Simulation summary

Ca2ClFAt2 (space group P-4m2, no. 115) was studied in GGA-PBEsol (remark: doubtful: it includes the strain energy of another functional's geometry), where its energy of mixing ΔE_mix (reference states: CaFAt and CaClAt, both in space group P4/nmm) equals 98.84 meV per atom.